Simulation summary

H interstitial near the Si(111) interface with SiO2, 0.8 Å from interface 1 into the Si, q = +1: bonded to 2 Si, q = -1: bonded to 1 Si by r2SCAN (remark: one site in one model; shallow levels aren't counted; its depth differs with its charge) → most stable defect charge state with the Fermi energy at the top of the silicon valence band 1 e, stable charge state at the Si CBM -1 e